DFT results

With r2SCAN meta-GGA, we obtain for Ba3MgZn5Sb6 (P31m, no. 157) a formation energy referenced to the P-3m1 phases of BaZn2Sb2 and BaMg2Sb2 of 4.686 meV per atom.